Computed values

Rb2IF [P4/mmm, tetragonal] by LDA (remark: doubtful: the cell and its end members may not have kept one structure) -> excess enthalpy over a mechanical mixture of Fm-3m RbI and Fm-3m RbF 292.2 meV per atom